First-principles data

compound, system, method, remark, result
reaction MoCp2* + H* → Mo(Cp)* + CpH* on Mo(111), -, harmonic transition-state theory on r2SCAN+rVV10//rev-vdW-DF2, "the same calculation in rev-vdW-DF2 missed its lab check on barriers; an adsorbate's ring lies on the surface, and has nearly left its metal; the saddle is only one stage's, and another may be higher; DFT didn't follow the whole path", "log₁₀(k1/s⁻¹), forward step, per site with θ = 1 for each adsorbed reactant, T = 200 °C -3.3; log₁₀(k1/s⁻¹), forward step, per site with θ = 1 for each adsorbed reactant, T = 300 °C -0.4; log₁₀(k1/s⁻¹), forward step, per site with θ = 1 for each adsorbed reactant, T = 400 °C 1.5"
the reaction IrCp(CO)2* → Ir(CO)2* + (Cp)* on Ir(211) precovered with 1.6 (Cp) per nm², 1.82 nm² cell, harmonic transition-state theory on RPBE//rev-vdW-DF2, "no saddle, and the path may rise further; may be too fast, as any rise to the separated fragments isn't counted", "base-10 logarithm of the forward reaction rate constant in s⁻¹ at 200 °C 11.5; base-10 logarithm of the forward reaction rate constant in s⁻¹ at 300 °C 11.7; base-10 logarithm of the forward reaction rate constant in s⁻¹ at 400 °C 11.9; log10 γ (reaction probability per gas-phase collision with the surface, no blocking by the layer, 300 °C) 0.0"